{"formula": "In-Ga-O in the amorphous phase (In:Ga at. ratio 1:5)", "case": "O atom (bonded to 3 Ga; 3.98 Å from the defect) at interstitial H (charge -1; as a hydroxyl; nearest metals Ga at 2.4 Å, Ga at 2.5 Å, In at 2.6 Å, Ga at 3.0 Å and Ga at 3.1 Å)", "xc": "DFT (r2SCAN)", "remark": "such values missed their lab check; a learned potential made the glass; metals trap two of the electrons, and in HSE06 such forms are almost never as stable as charge +1", "¹⁷O quadrupolar coupling constant C_Q [MHz]": 5.58, "η (EFG)": 0.32}
{"formula": "amorphous form of Ga2O3", "case": "O atom (bonded to 3 Ga; 3.06 Å from the defect) at interstitial H (charge -1; as a hydroxyl; nearest metals Ga at 2.4 Å, Ga at 2.4 Å, Ga at 2.6 Å, Ga at 2.6 Å and Ga at 2.6 Å)", "xc": "HSE06 on r2SCAN geometries", "remark": "such values missed their lab check; a learned potential made the glass; metals trap two of the electrons; includes a lasting rearrangement of the glass", "¹⁷O quadrupolar coupling constant C_Q [MHz]": 6.17}
{"formula": "Ga-Zn-O in the amorphous phase (Ga:Zn at. ratio 1:5)", "case": "O atom (bonded to 1 Ga and 3 Zn; 3.58 Å from the defect) at an O vacancy with one H 2.4 Å away (charge -1; as H on metal; the missing O was bonded to 4 Zn; the metals nearest to the vacant site are Zn at 1.6 Å, Zn at 1.6 Å, Zn at 1.8 Å, Zn at 2.3 Å and Zn at 3.2 Å)", "xc": "DFT (r2SCAN)", "remark": "such values missed their lab check; a learned potential made the glass; the structure isn't a minimum in HSE06; it may ionize in a larger cell; metals trap two of the electrons, and in HSE06 such forms are almost never as stable as charge +1", "¹⁷O quadrupolar coupling constant C_Q [MHz]": -2.55, "η (EFG)": 0.30}
{"formula": "In-Ga-Zn oxide (amorphous, 10:1:1 metal atomic ratio)", "case": "O atom (bonded to 2 In and 1 Ga; 3.17 Å from the defect) at interstitial H (charge -1; as a hydroxyl; nearest metals In at 2.5 Å, In at 2.7 Å, In at 2.8 Å, Ga at 2.8 Å and Ga at 2.9 Å)", "xc": "HSE06 on r2SCAN geometries", "remark": "such values missed their lab check; a learned potential made the glass; it may ionize in a larger cell; metals trap two of the electrons, and in HSE06 such forms are almost never as stable as charge +1", "¹⁷O quadrupolar coupling constant C_Q [MHz]": -4.45}
{"formula": "In-Zn-O in the amorphous phase (In:Zn at. ratio 5:1)", "case": "O atom (bonded to 3 In and 1 Zn at 2.07 to 2.29 Å), pristine structure from quench run 4", "xc": "HSE06 on r2SCAN geometries", "remark": "such values missed their lab check; a learned potential made the glass", "¹⁷O quadrupolar coupling constant C_Q [MHz]": 3.16}
{"formula": "amorphous In-Ga-Zn oxide (In:Ga:Zn = 1:1:2)", "case": "O atom (bonded to 1 Ga and 3 Zn at 1.88 to 2.08 Å), defect-free, quenched sample 7", "xc": "DFT (r2SCAN)", "remark": "such values missed their lab check; a learned potential made the glass", "¹⁷O quadrupolar coupling constant C_Q [MHz]": -2.96, "η (EFG)": 0.72}
{"formula": "In-Ga-Zn oxide (amorphous, 2:3:1 metal atomic ratio)", "case": "O atom (bonded to 1 In and 1 Ga at 1.79 to 2.01 Å), pristine structure from quench run 6", "xc": "HSE06 on r2SCAN geometries", "remark": "such values missed their lab check; a learned potential made the glass", "¹⁷O quadrupolar coupling constant C_Q [MHz]": -6.68}
{"formula": "Ga-Zn-O in the amorphous phase (Ga:Zn at. ratio 2:1)", "case": "O atom (bonded to 2 Ga and 1 Zn at 1.84 to 2.04 Å), pristine structure from quench run 8", "xc": "HSE06 on r2SCAN geometries", "remark": "such values missed their lab check; a learned potential made the glass", "¹⁷O quadrupolar coupling constant C_Q [MHz]": 5.46}